Simulation summary

compound & case & method & remark & result \\
\hline
amorphous multicomponent oxide with In, Ga and Zn cations in a mole ratio of 1:4:1 & O atom (bonded to 1 In, 2 Ga and 1 Zn; 3.62 Å from the defect) at an O vacancy holding one H (charge +1; as H on metal; the missing O was bonded to 2 Ga and 1 Zn; nearest metals Ga at 1.7 Å, Ga at 2.2 Å, Zn at 2.7 Å, Ga at 2.9 Å and Ga at 3.5 Å) & LAK on r2SCAN geometries & such values missed their lab check; a learned potential made the glass & oxygen-17 quadrupolar coupling C_Q 4.81 MHz \\
a-InGaO (In:Ga = 2:1) & O atom (bonded to 1 In and 2 Ga; to 2 In and 2 Ga without the defect; 2.84 Å from the defect) at an O vacancy holding one H (charge +1; as H on metal; the missing O was bonded to 1 In and 2 Ga; nearest metals Ga at 1.8 Å, Ga at 2.0 Å, In at 2.6 Å, In at 3.3 Å and In at 3.3 Å) & r²SCAN & such values missed their lab check; a learned potential made the glass & oxygen-17 quadrupolar coupling C_Q 4.08 MHz; quadrupolar asymmetry 0.15 \\
a-GaZnO (Ga:Zn = 2:1) & O atom (bonded to 2 Ga and 1 Zn; 3.03 Å from the defect) at an O vacancy with one H 2.3 Å away (charge -1; as H on metal; the missing O was bonded to 2 Ga and 1 Zn; the metals nearest to the vacant site are Zn at 1.2 Å, Ga at 1.7 Å, Ga at 2.5 Å, Ga at 3.0 Å and Ga at 3.1 Å) & r²SCAN & such values missed their lab check; a learned potential made the glass; metals trap two of the electrons & oxygen-17 quadrupolar coupling C_Q 5.55 MHz; quadrupolar asymmetry 0.43 \\
amorphous In-Ga oxide (In:Ga = 1:1) & O atom (bonded to 1 In and 2 Ga at 1.83 to 2.02 Å), defect-free, quenched sample 7 & r2SCAN with semicore states & such values missed their lab check; a learned potential made the glass & oxygen-17 quadrupolar coupling C_Q 5.19 MHz \\
amorphous multicomponent oxide with In, Ga and Zn cations in a mole ratio of 3:2:1 & O atom (bonded to 1 In and 2 Ga at 1.88 to 2.10 Å), no defects, quench #8 & LAK on r2SCAN geometries & such values missed their lab check; a learned potential made the glass & oxygen-17 quadrupolar coupling C_Q 3.91 MHz \\
amorphous multicomponent oxide with In, Ga and Zn cations in a mole ratio of 2:1:3 & O atom (bonded to 1 In, 1 Ga and 2 Zn; 3.08 Å from the defect) at an O vacancy holding one H (charge -1; as H on metal; the missing O was bonded to 2 In and 1 Ga; nearest metals Ga at 2.0 Å, In at 2.4 Å, In at 2.4 Å, Zn at 3.1 Å and Ga at 3.1 Å) & r²SCAN & such values missed their lab check; a learned potential made the glass; it may ionize in a larger cell; metals trap two of the electrons, and in HSE06 such forms are almost never as stable as charge +1; includes a lasting rearrangement of the glass & oxygen-17 quadrupolar coupling C_Q 1.72 MHz; quadrupolar asymmetry 0.58 \\
a-InZnO (In:Zn = 5:1) & O atom (bonded to 3 In and 1 Zn at 2.12 to 2.35 Å), no defects, quench #3 & r2SCAN with semicore states & such values missed their lab check; a learned potential made the glass & oxygen-17 quadrupolar coupling C_Q 2.91 MHz \\
a-InZnO (In:Zn = 1:5) & O atom (bonded to 1 In and 3 Zn; 2.90 Å from the defect) at an O vacancy with one H 3.5 Å away (charge -1; as H on metal; the missing O was bonded to 1 In and 3 Zn; the metals nearest to the vacant site are In at 1.6 Å, Zn at 1.9 Å, Zn at 2.6 Å, Zn at 2.6 Å and Zn at 3.0 Å) & LAK on r2SCAN geometries & such values missed their lab check; a learned potential made the glass; metals trap two of the electrons, and in HSE06 such forms are almost never as stable as charge +1; includes a lasting rearrangement of the glass & oxygen-17 quadrupolar coupling C_Q 2.35 MHz \\
amorphous Ga-Zn oxide (Ga:Zn = 1:5) & O atom (bonded to 1 Ga and 3 Zn at 1.86 to 2.11 Å), defect-free, quenched sample 3 & r2SCAN with semicore states & such values missed their lab check; a learned potential made the glass & oxygen-17 quadrupolar coupling C_Q -2.27 MHz \\
a-GaZnO (Ga:Zn = 5:1) & O atom (bonded to 3 Ga; 2.67 Å from the defect) at an O vacancy holding one H (charge -1; as H on metal; the missing O was bonded to 3 Ga; nearest metals Ga at 1.5 Å, Ga at 1.5 Å, Ga at 1.8 Å, Ga at 3.3 Å and Ga at 3.5 Å) & HSE06 on r2SCAN geometries & such values missed their lab check; a learned potential made the glass; metals trap two of the electrons & oxygen-17 quadrupolar coupling C_Q 6.65 MHz \\
amorphous In-Zn oxide (In:Zn = 2:1) & O atom (bonded to 1 In and 3 Zn; 2.84 Å from the defect) at interstitial H (charge +1; as a hydroxyl; nearest metals Zn at 2.4 Å, In at 2.6 Å, In at 2.7 Å, In at 2.7 Å and Zn at 3.0 Å) & r²SCAN & such values missed their lab check; a learned potential made the glass; includes a lasting rearrangement of the glass & oxygen-17 quadrupolar coupling C_Q 4.70 MHz; quadrupolar asymmetry 0.36 \\
a-GaZnO (Ga:Zn = 1:1) & O atom (bonded to 2 Ga and 1 Zn at 1.80 to 2.02 Å), no defects, quench #6 & LAK on r2SCAN geometries & such values missed their lab check; a learned potential made the glass; the sign means little, as η is near 1 & oxygen-17 quadrupolar coupling C_Q 4.12 MHz \\